DFT results

| formula | space group | functional | N(EF) including spin-orbit coupling [per eV per atom] |
|---|---|---|---|
| La4Bi3N2 | C2/m | r2SCAN+rVV10 | 0.39 |